{"compound": "the gas-phase dissociative ionization e⁻ + Ru(allyl)Br(CO) → Ru(allyl)(CO)⁺ + Br + 2 e⁻", "method": "CCSD(T)//ωB97X-D3(BJ)", "remark": "not checked against measurements; some of this molecule's thresholds have a large triples correction", "reaction threshold energy from thermochemistry at 0 K [eV]": 10.52}
{"compound": "gas-phase dissociative ionization e⁻ + MoCl5(py) → MoCl5⁺ + pyridine + 2 e⁻", "system": "py: pyridine", "method": "r²SCAN-D4//ωB97X-D3(BJ)", "remark": "not checked against measurements", "reaction threshold energy from thermochemistry at 0 K [eV]": 9.99}
{"compound": "the gas-phase dissociative electron attachment e⁻ + GeCl2(PMe3) → GeCl(PMe3)⁻ + Cl", "method": "CCSD(T)//ωB97X-D3(BJ)", "remark": "not checked against measurements", "reaction threshold energy from thermochemistry at 0 K [eV]": 3.33}
{"compound": "the gas-phase dissociative ionization e⁻ + SnCl3(OEt) → SnCl3⁺ + OEt + 2 e⁻", "method": "CCSD(T)//ωB97X-D3(BJ)", "remark": "not checked against measurements; a structure keeps a stray imaginary mode", "reaction threshold energy from thermochemistry at 0 K [eV]": 11.89}
{"compound": "gas-phase dissociative electron attachment e⁻ + SbMe2(NEt2) → SbMe2 + NEt2⁻", "method": "r²SCAN-D4//ωB97X-D3(BJ)", "remark": "not checked against measurements", "reaction threshold energy from thermochemistry at 0 K [eV]": 1.32}
{"compound": "formation of the Mn(CO)3⁺/NH2⁻ ion pair in electron collisions with free Mn(NH2)(CO)3 molecules", "method": "CCSD(T)//ωB97X-D3(BJ)", "remark": "not checked against measurements; some of this molecule's thresholds have a large triples correction", "reaction threshold energy from thermochemistry at 0 K [eV]": 9.66}
{"compound": "ion-pair process e⁻ + MoF5(NiPr2)(g) → MoF5⁻(g) + NiPr2⁺(g, rearranged) + e⁻", "method": "PBE0-D3(BJ)//ωB97X-D3(BJ)", "remark": "not checked against measurements", "reaction threshold energy from thermochemistry at 0 K [eV]": 3.36}
{"compound": "gas-phase dissociative electron attachment e⁻ + SnH3(NEt2) → SnH2(NEt2)⁻ + H", "method": "CCSD(T)//ωB97X-D3(BJ)", "remark": "not checked against measurements", "reaction threshold energy from thermochemistry at 0 K [eV]": 1.11}
{"compound": "gas-phase dissociative ionization e⁻ + SbMe2(OiPr) → SbMe(OiPr)⁺ + CH3 + 2 e⁻", "method": "r²SCAN-D4//ωB97X-D3(BJ)", "remark": "not checked against measurements", "reaction threshold energy from thermochemistry at 0 K [eV]": 9.32}
{"compound": "gas-phase dissociative ionization e⁻ + CoCp(NMe3) → CoCp⁺ + NMe3 + 2 e⁻", "method": "B2GP-PLYP-D3(BJ)//ωB97X-D3(BJ)", "remark": "not checked against measurements", "reaction threshold energy from thermochemistry at 0 K [eV]": 8.57}
{"compound": "gas-phase DI channel e⁻ + TaF5(PH3) → 2e⁻ + TaF4(PH3)⁺ + F", "method": "CCSD(T)//ωB97X-D3(BJ)", "remark": "not checked against measurements", "reaction threshold energy from thermochemistry at 0 K [eV]": 12.82}
{"compound": "the gas-phase dissociative electron attachment e⁻ + SeMe(tBu) → Se(tBu)⁻ + CH3", "method": "ωB97M-V//ωB97X-D3(BJ)", "remark": "not checked against measurements", "reaction threshold energy from thermochemistry at 0 K [eV]": 0.79}
{"compound": "formation of the Sc(OAc)2⁺/OAc⁻ ion pair in electron collisions with free Sc(OAc)3 molecules", "method": "PBE0-D3(BJ)//ωB97X-D3(BJ)", "remark": "not checked against measurements", "reaction threshold energy from thermochemistry at 0 K [eV]": 8.05}
{"compound": "the gas-phase dissociative electron attachment e⁻ + MoCl5(OH) → MoCl5 + OH⁻", "method": "CCSD(T)//ωB97X-D3(BJ)", "remark": "not checked against measurements; some of this molecule's thresholds have a large triples correction", "reaction threshold energy from thermochemistry at 0 K [eV]": 0.25}
{"compound": "gas-phase dissociative ionization e⁻ + V(NtBu)Br3 → VBr3 + NtBu⁺ (rearranged) + 2 e⁻", "method": "r²SCAN-D4//ωB97X-D3(BJ)", "remark": "not checked against measurements; the double hybrid and the other functionals disagree", "reaction threshold energy from thermochemistry at 0 K [eV]": 10.14}
{"compound": "gas-phase dipolar dissociation e⁻ + NbCl5(py) → NbCl5⁻ + py⁺ + e⁻", "system": "py: pyridine", "method": "ωB97M-V//ωB97X-D3(BJ)", "remark": "not checked against measurements", "reaction threshold energy from thermochemistry at 0 K [eV]": 6.85}
{"compound": "gas-phase ion-pair formation e⁻ + Ta(NEt)I3 → Ta(NEt)I2⁺ + I⁻ + e⁻", "method": "CCSD(T)//ωB97X-D3(BJ)", "remark": "not checked against measurements", "reaction threshold energy from thermochemistry at 0 K [eV]": 7.89}
{"compound": "gas-phase dissociative electron attachment e⁻ + GaMe2(iBu) → GaMe2⁻ + iBu", "method": "CCSD(T)//ωB97X-D3(BJ)", "remark": "not checked against measurements", "reaction threshold energy from thermochemistry at 0 K [eV]": 2.13}
{"compound": "gas-phase dissociative electron attachment e⁻ + ZrCl2(OMe)2 → ZrCl2(OMe) + OCH3⁻", "method": "CCSD(T)//ωB97X-D3(BJ)", "remark": "not checked against measurements", "reaction threshold energy from thermochemistry at 0 K [eV]": 3.50}
{"compound": "gas-phase ion-pair formation e⁻ + SbCl2(NEtMe) → SbCl2⁻ + NEtMe⁺ (rearranged) + e⁻", "method": "r²SCAN-D4//ωB97X-D3(BJ)", "remark": "not checked against measurements; a ground state's spin is unsure", "reaction threshold energy from thermochemistry at 0 K [eV]": 5.80}
{"compound": "gas-phase dissociative electron attachment e⁻ + SiCl2(OSiMe3) → SiCl2⁻ + OSiMe3", "method": "CCSD(T)//ωB97X-D3(BJ)", "remark": "not checked against measurements", "reaction threshold energy from thermochemistry at 0 K [eV]": 2.78}
{"compound": "PtF⁻ formation by DEA to gaseous PtF(acac), with acac as the neutral co-fragment", "system": "acac: acetylacetonato", "method": "r²SCAN-D4//ωB97X-D3(BJ)", "remark": "not checked against measurements", "reaction threshold energy from thermochemistry at 0 K [eV]": 1.65}
{"compound": "gas-phase DI channel e⁻ + WCl3Br2 → 2e⁻ + WCl3Br⁺ + Br", "method": "CCSD(T)//ωB97X-D3(BJ)", "remark": "not checked against measurements; some of this molecule's thresholds have a large triples correction", "reaction threshold energy from thermochemistry at 0 K [eV]": 10.12}
{"compound": "the gas-phase dissociative ionization e⁻ + Al(MeCp)Me2 → Al(MeCp)Me⁺ + CH3 + 2 e⁻", "method": "CCSD(T)//ωB97X-D3(BJ)", "remark": "not checked against measurements", "reaction threshold energy from thermochemistry at 0 K [eV]": 8.26}
{"compound": "gas-phase dissociative ionization e⁻ + AlMe2(iPr-amd) → AlMe(iPr-amd) + CH3⁺ + 2 e⁻", "system": "iPr-amd: N,N'-diisopropylacetamidinato", "method": "B2GP-PLYP-D3(BJ)//ωB97X-D3(BJ)", "remark": "not checked against measurements", "reaction threshold energy from thermochemistry at 0 K [eV]": 13.40}
{"compound": "the gas-phase ion-pair formation e⁻ + AlCl2(SMe) → AlCl2⁻ + SMe⁺ (rearranged) + e⁻", "method": "CCSD(T)//ωB97X-D3(BJ)", "remark": "not checked against measurements", "reaction threshold energy from thermochemistry at 0 K [eV]": 9.34}
{"compound": "the gas-phase dissociative ionization e⁻ + HfCpBr2 → HfBr2⁺ + Cp + 2 e⁻", "method": "CCSD(T)//ωB97X-D3(BJ)", "remark": "not checked against measurements", "reaction threshold energy from thermochemistry at 0 K [eV]": 12.20}
{"compound": "gas-phase ion-pair formation e⁻ + WF5(SMe) → WF5⁻ + SMe⁺ (rearranged) + e⁻", "method": "B2GP-PLYP-D3(BJ)//ωB97X-D3(BJ)", "remark": "not checked against measurements", "reaction threshold energy from thermochemistry at 0 K [eV]": 8.12}
{"compound": "the gas-phase dissociative ionization e⁻ + AlMe2(NC4H8) → AlMe2 + NC4H8⁺ (rearranged) + 2 e⁻", "system": "ligand: pyrrolidino", "method": "CCSD(T)//ωB97X-D3(BJ)", "remark": "not checked against measurements", "reaction threshold energy from thermochemistry at 0 K [eV]": 9.34}
{"compound": "gas-phase dissociative electron attachment e⁻ + ScH(iPr)2 → ScH(iPr)⁻ + iPr", "method": "B2GP-PLYP-D3(BJ)//ωB97X-D3(BJ)", "remark": "not checked against measurements", "reaction threshold energy from thermochemistry at 0 K [eV]": 2.17}
{"compound": "gas-phase dissociative ionization e⁻ + CuCl(NMe3) → Cu(NMe3)⁺ + Cl + 2 e⁻", "method": "CCSD(T)//ωB97X-D3(BJ)", "remark": "not checked against measurements", "reaction threshold energy from thermochemistry at 0 K [eV]": 10.59}
{"compound": "dissociative (e,2e) ionization of gas-phase Fe(CO)4(PF3) to CO⁺ and neutral Fe(CO)3(PF3)", "method": "B2GP-PLYP-D3(BJ)//ωB97X-D3(BJ)", "remark": "not checked against measurements; the double hybrid and the other functionals disagree; a ground state's spin is unsure; spin-contaminated", "reaction threshold energy from thermochemistry at 0 K [eV]": 17.25}